* α-cristobalite SiO$_2$(101) at a coverage of 4.9 NH$_2$ nm⁻², band of the scissor of NH2 bonded to Hf and Si (one mode per cell) at the reacting site after the step N-H* + Hf(NEtMe)4 → N-Hf(NEtMe)3* + HNEtMe, 1.6 nm² supercell: r2SCAN+rVV10 (remark: not checked against measurements; one of several forms of this termination; the product may have lower forms) per-cell infrared absorption intensity for light polarized normal to the surface 12 km/mol
* Si(100)-(2×1), with one H on each dimer atom, band of the bend of SiH bonded to three Si (2 modes per cell) at the reacting site before the step Si-H* + Si(nPr)(OMe)3 → Si-Si(nPr)(OMe)2* + MeOH, 1.2 nm² cell: PBEsol (remark: not checked against measurements; rough, from few k-points) in-plane infrared intensity I$_x$ + I$_y$ per cell 580 km/mol
* (0001)-oriented β-Si$_3$N$_4$ with 6.0 NH$_2$ and 6.0 NH surface species per nm², band of the Si-N stretch of NH2 bonded to Si (mixed with the motion of the slab's own bonds; 2 modes per cell) at the reacting site before the step N-H* + HfCp(NMe2)3 → N-Hf(C5H5)(NMe2)2* + HNMe2, 1.5 nm² supercell: PBEsol (remark: not checked against measurements; rough, from few k-points) in-plane infrared intensity I$_x$ + I$_y$ per cell 210 km/mol
* otherwise H-covered Ge(110), band of the umbrella of SiH3 bonded to Ge (one mode per cell) at the reacting site before the step SiH3* → SiH* + H2(g) (at two bonded surface atoms (Ge-SiH3 and Ge-H)), 1.4 nm² cell: r2SCAN+rVV10 (remark: not checked against measurements; this method's intensities are noisy on Si and Ge, and weak ones by twofold or more) per-cell infrared absorption intensity for light polarized normal to the surface 110 km/mol